BaTl2MoWO8 [R3m]
functional: HSE
energy of formation: -2.1 eV/atom

LiLuSTe [P3m1]
functional: HSE
energy of formation: -1.7 eV/atom

Ru2Pt2NiAl5 [P4/mmm]
functional: optPBE-vdW
remark: doubtful: it includes the strain energy of another functional's geometry
energy of formation: -0.8 eV/atom

AlGa3Si2O10 [Cm]
functional: GGA-PBEsol
energy of formation: -2.4 eV/atom

PdTeO3 [P2_1/m]
functional: r²SCAN
remark: doubtful: it includes the strain energy of another functional's geometry
energy of formation: -0.8 eV/atom

TaPtSe3Te [Cm]
functional: vdW-DF3-opt1
remark: doubtful: it includes the strain energy of another functional's geometry
energy of formation: -0.5 eV/atom

Cs2CuAs [Cmcm]
functional: GGA-PBEsol
energy of formation: -0.3 eV/atom

BaSrAg6In [P3m1]
functional: GGA-PBEsol
energy of formation: -0.2 eV/atom

CdZn2S2Te [P3m1]
functional: SevenNet-l3i5 (machine-learned potential)
energy of formation: -0.6 eV/atom

Ca2LaYGa4Si2Ge2 [C2/m]
functional: HSE
energy of formation: -0.6 eV/atom

AgSbF6 [Fm-3m]
functional: rSCAN
remark: doubtful: it includes the strain energy of another functional's geometry
energy of formation: -2.2 eV/atom

ScPtSn [P6_3mc]
functional: r²SCAN
energy of formation: -1.0 eV/atom

Zr3Ru3Ge2Si [P-62m]
functional: r2SCAN+SOC
energy of formation: -0.9 eV/atom

Zr4CuGa [P4/mcc]
functional: GGA-PBEsol
energy of formation: -0.3 eV/atom

Ti4IrCu [P4/mmm]
functional: LDA
remark: doubtful: it includes the strain energy of another functional's geometry
energy of formation: -0.4 eV/atom

Hf3Ta3Ir10 [P2/m]
functional: LAK
remark: doubtful: it includes the strain energy of another functional's geometry
energy of formation: -0.9 eV/atom